First-principles data

Task: estimate the r²SCAN result for Zr$_2$Fe$_3$Rh [P6$_3$/mmc].
Answer: mean Bader charge (Zr) 1.38 e, mean Bader charge (Fe) -0.42 e and mean Bader charge (Rh) -1.50 e

Task: estimate the r²SCAN result for LiMg(NH$_3$)$_2$(BH$_4$)$_3$ [P6$_3$/m].
Answer: mean Bader charge (Li) 0.91 e, mean Bader charge (Mg) 1.74 e, mean Bader charge (B) 1.81 e, mean Bader charge (N) -1.27 e and mean Bader charge (H) -0.31 e

Task: estimate the r²SCAN result for LaVN2 [C2].
Answer: mean Bader charge (La) 1.77 e, mean Bader charge (V) 1.53 e and mean Bader charge (N) -1.65 e

Q: What does r²SCAN give for Co2Pd9Cu [P4/mmm]?
A: The mean Bader charge (Co) is 0.61 e, the mean Bader charge (Pd) is -0.17 e and the mean Bader charge (Cu) is 0.29 e.

Q: What does r²SCAN give for Ni$_{15}$AlGe$_4$ [P4/mmm]?
A: The mean Bader charge (Ni) is -0.20 e, the mean Bader charge (Al) is 2.05 e and the mean Bader charge (Ge) is 0.22 e.

Q: What does r2SCAN+rVV10 give for TlSi$_3$As$_3$ [Pbam]?
A: The mean Bader charge (Tl) is 0.49 e, the mean Bader charge (Si) is 0.77 e and the mean Bader charge (As) is -0.94 e.

Task: estimate the r²SCAN result for NiAu$_{14}$In [Amm2].
Answer: mean Bader charge (Ni) 0.25 e, mean Bader charge (Au) -0.08 e and mean Bader charge (In) 0.90 e

Q: What does r²SCAN give for LaMg$_9$Al$_2$ [I4$_1$/amd]?
A: The mean Bader charge (La) is 1.18 e and the mean Bader charge (Al) is -4.08 e.

Task: estimate the r²SCAN result for Rh$_2$PdCu$_9$ [P4/mmm].
Answer: mean Bader charge (Rh) -0.38 e, mean Bader charge (Pd) -0.40 e and mean Bader charge (Cu) 0.13 e

Task: estimate the r2SCAN+rVV10 result for Na$_2$Ca$_3$Br$_8$ [C2/m].
Answer: mean Bader charge (Na) 0.88 e, mean Bader charge (Ca) 1.56 e and mean Bader charge (Br) -0.80 e

Task: estimate the r²SCAN result for Mo2Pt [I41/amd].
Answer: mean Bader charge (Mo) 0.57 e and mean Bader charge (Pt) -1.13 e

Task: estimate the r²SCAN result for Pr$_3$RuO$_7$ [Amm2].
Answer: mean Bader charge (Pr) 2.22 e, mean Bader charge (Ru) 2.11 e and mean Bader charge (O) -1.25 e

Q: What does r2SCAN+rVV10 give for Cs$_2$RbSbBr$_6$ [P2$_1$/c]?
A: The mean Bader charge (Cs) is 0.86 e, the mean Bader charge (Rb) is 0.83 e, the mean Bader charge (Sb) is 1.46 e and the mean Bader charge (Br) is -0.67 e.

Task: estimate the r²SCAN result for Sc$_4$CuC$_2$Bi [P$\bar{6}$m2].
Answer: mean Bader charge (Sc) 1.64 e, mean Bader charge (Cu) -1.16 e, mean Bader charge (C) -2.24 e and mean Bader charge (Bi) -0.90 e

Task: estimate the r2SCAN+rVV10 result for C$_{15}$H$_{23}$NO [C2].
Answer: mean Bader charge (C) 0.07 e, mean Bader charge (H) 0.05 e, mean Bader charge (O) -1.15 e and mean Bader charge (N) -1.04 e

Task: estimate the r²SCAN result for YAu$_2$Zn$_2$Ga [P$\bar{3}$m1].
Answer: mean Bader charge (Y) 1.76 e, mean Bader charge (Au) -1.18 e, mean Bader charge (Zn) 0.24 e and mean Bader charge (Ga) 0.12 e

Task: estimate the r²SCAN result for Sc$_5$Au$_6$Al [Immm].
Answer: mean Bader charge (Sc) 1.65 e, mean Bader charge (Au) -1.64 e and mean Bader charge (Al) 1.60 e

Task: estimate the r²SCAN result for Cs2URu3O12 [#166].
Answer: mean Bader charge (Cs) 0.92 e, mean Bader charge (U) 3.00 e, mean Bader charge (Ru) 2.23 e and mean Bader charge (O) -0.96 e

Task: estimate the r²SCAN result for NaAgMgF$_4$ [Imma].
Answer: mean Bader charge (Na) 0.90 e, mean Bader charge (Ag) 0.75 e, mean Bader charge (Mg) 1.79 e and mean Bader charge (F) -0.86 e

Q: What does r2SCAN+rVV10 give for NHS$_2$O$_4$F$_2$ [P2$_1$]?
A: The mean Bader charge (N) is -1.60 e, the mean Bader charge (H) is 0.56 e, the mean Bader charge (S) is 3.92 e, the mean Bader charge (O) is -1.34 e and the mean Bader charge (F) is -0.71 e.

Task: estimate the r²SCAN result for SrRh [Pnma].
Answer: mean Bader charge (Sr) 1.28 e and mean Bader charge (Rh) -1.28 e

Task: estimate the r2SCAN+rVV10 result for ErBiCl$_6$ [C2].
Answer: mean Bader charge (Er) 2.12 e, mean Bader charge (Bi) 1.76 e and mean Bader charge (Cl) -0.65 e

Task: estimate the r2SCAN+U result for Cu$_2$VO$_3$(AsO$_4$) [Cm].
Answer: mean Bader charge (Cu) 1.33 e, mean Bader charge (V) 2.33 e, mean Bader charge (As) 2.85 e and mean Bader charge (O) -1.12 e

Task: estimate the r2SCAN+rVV10 result for Sn$_5$SbTe$_4$ [I4/mmm].
Answer: mean Bader charge (Sn) 0.62 e, mean Bader charge (Sb) -0.44 e and mean Bader charge (Te) -0.66 e

Task: estimate the r²SCAN result for Zr$_4$PdAs [P4/mcc].
Answer: mean Bader charge (Zr) 0.81 e, mean Bader charge (Pd) -1.70 e and mean Bader charge (As) -1.54 e

Q: What does r2SCAN+rVV10 give for Tl$_2$BaCaI$_6$ [R3]?
A: The mean Bader charge (Tl) is 0.61 e, the mean Bader charge (Ba) is 1.51 e, the mean Bader charge (Ca) is 1.53 e and the mean Bader charge (I) is -0.71 e.

Task: estimate the r²SCAN result for Sr$_5$CaAg$_6$ [Immm].
Answer: mean Bader charge (Sr) 1.28 e, mean Bader charge (Ca) 1.34 e and mean Bader charge (Ag) -1.29 e

Q: What does r²SCAN give for MoFe$_6$Al$_5$ [Immm]?
A: The mean Bader charge (Mo) is 0.01 e, the mean Bader charge (Fe) is -1.24 e and the mean Bader charge (Al) is 1.48 e.

Q: What does r²SCAN give for La$_2$FeNi$_3$As$_4$ [P$\bar{4}$m2]?
A: The mean Bader charge (La) is 1.55 e, the mean Bader charge (Fe) is 0.34 e, the mean Bader charge (Ni) is -0.16 e and the mean Bader charge (As) is -0.74 e.

Q: What does r²SCAN give for Y$_6$Co$_2$Sn [Immm]?
A: The mean Bader charge (Y) is 1.08 e, the mean Bader charge (Co) is -2.04 e and the mean Bader charge (Sn) is -2.40 e.

Task: estimate the r²SCAN result for fluorite-type copper dialuminide.
Answer: mean Bader charge (Cu) -3.08 e and mean Bader charge (Al) 1.54 e

Task: estimate the r2SCAN+U result for Na$_2$Co(AsO$_4$)(CO$_3$) [P2$_1$/m].
Answer: mean Bader charge (Na) 0.90 e, mean Bader charge (Co) 1.56 e, mean Bader charge (C) 2.38 e, mean Bader charge (As) 2.83 e and mean Bader charge (O) -1.22 e